Calculated properties

TlAlPo2 in I4/mcm, (100) face, 8.6-Å-thick slab; HSE06; CBM depth below vacuum 4.5 eV
SrMoF6 in R-3; LDA (remark: doubtful: the average over energy may be far from the value at the Fermi level itself, and can even change the other way); electronic density of states near the Fermi level (within about 0.4 eV) 0.515 states/eV per atom
Mg2HfGa5 in C2/m, Si substituting for Ga (next to 8 Ga and 4 Hf), 1 in 20; HSE06 (remark: doubtful: it includes the strain energy of another functional's geometry); substitution energy 0.3 eV
TaSn2PtSe8 in Pm, sheet, 1 layer; HSE06+D3(BJ); calculated energy gap 0.0 eV
Ag7Al in C2/m, neutral Ag monovacancy (V_Ag) (next to 12 Ag), 32-atom cell, Ag-rich growth conditions; HSE06 (remark: doubtful: it includes the strain energy of another functional's geometry); E_f 0.8 eV
HfSnS3Te in P3m1, Cl incorporated on the S sublattice (Cl_S) (site 1 of 3), substitution level 1/12; r2SCAN+rVV10; electronic density of states near the Fermi level (within about 0.4 eV) 0.385 states/eV per atom
Ba4SrAu in P21/m; r2SCAN+D3(BJ)-ATM; volume 53 A^3/atom
Rb3NiO2 in P42/mnm; HSE06; maximum local spin moment 0.941 Bohr magnetons
BaCaGeS4 in P21/m, N incorporated on the S sublattice (N_S) (site 1 of 3), substitution level 1/16; LAK; total spin moment ms of the cell 1 Bohr magnetons; maximum local spin moment 0.588 Bohr magnetons
Rh2Al5 in P63/mmc, Si incorporated on the Al sublattice (Si_Al) (next to 8 Al and 4 Rh), substitution level 1/20; HSE06; electronic density of states near the Fermi level (within about 0.4 eV) 0.182 states/eV per atom
K2NaIrH6 in Fm-3m, (110) surface, 5.7 Å film; MVS; IP 4.3 eV
delafossite LaCuO2 in R-3m, Eu incorporated on the La sublattice (Eu_La), 25% Eu doping; HSE06; calculated HOMO-LUMO energy gap ΔEHL 2.313 eV; total spin moment ms of the cell 6 Bohr magnetons; maximum local spin moment 5.994 Bohr magnetons